Simulation summary

Compound, Case, Functional, Remark, Result
a-HfO2 with 6.7 F/nm², "reaction MoCl5 → MoCl4* + Cl*, 1.19 nm² periodic slab, gas held at 10 Pa", transition-state theory on ωB97M-V//r²SCAN+rVV10, r2SCAN+rVV10 missed its lab check on sticking probabilities; a lower path may exist; one patch of a glass that a learned potential made; the slab has a lower form, log10 of the rate constant of the reverse reaction in s⁻¹ at 250 °C 6.3
TiN(100) (clean surface), "bis(ethylcyclopentadienyl)ruthenium adsorbed on a full inhibitor layer of octylphosphonic acid (bound by OctPO3H2 → PC8H18O3* + ½ H2; 5.0 per nm²), less one molecule per cell,, lateral cell area: 1.78 nm²", transition-state theory on optB88-vdW//r²SCAN+rVV10, not checked against measurements; its electronic state is in doubt; with estimated vibrations, common logarithm of k_des in s⁻¹ for the molecularly adsorbed species leaving intact at 150 °C 10.7; common logarithm of k_des in s⁻¹ for the molecularly adsorbed species leaving intact at 250 °C 12.2
a-SiO2 slab with 4.1 surface OH per nm², "reaction [C6H5O3P]H* + MoO2Cl2 → [C6H5O3P]MoO2Cl* + HCl at a full inhibitor layer of phenylphosphonic acid (bound by PhPO3H2 + OH* → PC6H6O3* + H2O; 3.4 per nm²), less one molecule per cell,, lateral cell area: 1.45 nm²", r²SCAN+rVV10, one patch of a glass that a learned potential made; the slab has a lower form, reacting H–Cl bond distance at the saddle point 1.66 angstrom; reacting Mo–O bond distance at the saddle point 2.24 angstrom; reacting O–H bond distance at the saddle point 1.11 angstrom; reacting Mo–Cl bond distance at the saddle point 3.21 angstrom